Computed values

With DFT-PBE, we obtain for LiCuO2 (C2/m) a calculated smallest direct gap of 0.729 eV.
Calculations on ordered Hf0.6Zr0.4S2 (C2/m) (+1% uniaxial strain along [010]) with PBE+D3(BJ) yield a lattice constant a of 31.22 Å, a lattice constant b of 3.650 Å, a lattice constant c of 5.730 Å, a density of 5.283 g/cm³, a mean distance to the nearest neighbour of 2.538 Å and a shortest distance from Zr to its first shell of neighbours of 2.555 Å.